DFT results

According to r²SCAN, the point defect Sc_Co^{0} (next to 6 Co, 1 Sc and 7 Ti) in ScTi5Co6 (Immm, no. 71) (24-atom supercell) has a mean outward relaxation of the nearest neighbours around the defect of 0.053 angstrom and a largest displacement magnitude among host-lattice atoms of 0.123 angstrom.

At the LDA level, a (11-20)-oriented slab of titanium(III) oxide (approximately 8 Å thick, with S on the outermost O sites) shows a density of states within about 0.2 eV of the Fermi energy of 0.512 states/eV per atom.

According to PET-OMAD-S (machine-learned potential), TaGeSb (P4/nmm, no. 129) has a heat of formation of -0.27 eV/atom.

At the vdW-DF3-opt2 level, the point defect P_Te (site 2 of 4) in HfTiSe2Te2 (P3m1, no. 156) (1 out of 12) shows a density of states within about 0.4 eV of the Fermi energy of 0.357 states/eV per atom.

According to PBEsol, Ti3MoRh2 (P-3m1) has a lowest optical phonon frequency at Γ (imaginary shown as negative) of 100.5 cm^-1.

According to PBEsol, Cs2NiBrCl5 (I4mm, no. 107) has a lowest photon energy hν with α ≥ 10 μm⁻¹ of 1.167 eV, a R at 589 nm of 5.681 %, a n at 589 nm of 1.426, a n at 193 nm of 2.052 and a 193 nm extinction coefficient of 0.086.

According to PBEsol+DMFT, BaRu2O8 (C2/m, no. 12) has a long-time d-shell moment in the paramagnet (maximum over sites) of 0.498 Bohr magnetons, a largest unscreened (instantaneous) d-shell local moment of 1.720 Bohr magnetons and a ratio of the quasiparticle effective mass to the band mass of 1.399.

According to mBEEF, WMo2Al8 (C2/m, no. 12) (remark: doubtful: it includes the strain energy of another functional's geometry) has a heat of formation of -0.31 eV/atom.

According to N12, the (100) surface plane of V5Ga3 (I-4m2, no. 119) (d_slab = 9.1 Å) has a density of states within about 0.2 eV of the Fermi energy of 0.941 states/eV per atom.

According to SevenNet-l3i5 (machine-learned potential), Mg2Cd3S3Te2 (R3m, no. 160) has a heat of formation of -0.77 eV/atom.

Experimentally, Li2S (Fm-3m) has a = 5.719 Å (fluorite) and a density of 1.66 g/cm³. At the r²SCAN level, cubic lithium sulfide shows an a of 5.683 angstrom, a crystallographic density Dx of 1.662 g/cm^3, a mean NN distance of 2.461 angstrom and a shortest interatomic distance of 2.461 angstrom.

At the PBEsol level, the (100) surface plane of ZrPd2Au (I4/mmm, no. 139) (d_slab = 8.1 Å) shows a work function Φ of 4.36 eV.